Calculated properties

Crystal  Symmetry  System  Functional  Remark  Result
hexagonal ZrB2  P6/mmm  silver impurity atoms dissolved, rich limits set by the pure elements or spontaneous vacancies, ignoring other compounds  optB86b-vdW on r²SCAN geometries  the same calculation in r2SCAN missed its lab check; may not be converged with the cell's size; this route is in doubt  equilibrium activation energy for diffusion by the Zr vacancy mechanism, relative to its most stable site (Zr-rich limit) 11.94 eV; activation energy for Zr-vacancy-mediated diffusion at equilibrium under B-rich conditions, referenced to the most stable site 6.86 eV
orthorhombic ZrSi2  Cmcm  nickel impurity atoms dissolved, rich limits set by the pure elements or spontaneous vacancies, ignoring other compounds  r²SCAN  this method missed its lab check  equilibrium activation energy for diffusion by the Zr vacancy mechanism, relative to its most stable site (Zr-rich limit) 9.90 eV; activation energy for Si-vacancy-mediated diffusion at equilibrium under Zr-rich conditions, referenced to the most stable site 1.58 eV; activation energy for Zr-vacancy-mediated diffusion at equilibrium under Si-rich conditions, referenced to the most stable site 6.73 eV; equilibrium activation energy for diffusion by the Si vacancy mechanism, relative to its most stable site (Si-rich limit) 3.17 eV
cubic ZrC  Fm-3m  nickel impurity atoms dissolved, rich limits set by the pure elements or spontaneous vacancies, ignoring other compounds  RPBE on r²SCAN geometries  the same calculation in r2SCAN missed its lab check; this route is in doubt  equilibrium activation energy for diffusion by the Zr vacancy mechanism, relative to its most stable site (Zr-rich limit) 11.13 eV; activation energy for Zr-vacancy-mediated diffusion at equilibrium under C-rich conditions, referenced to the most stable site 8.51 eV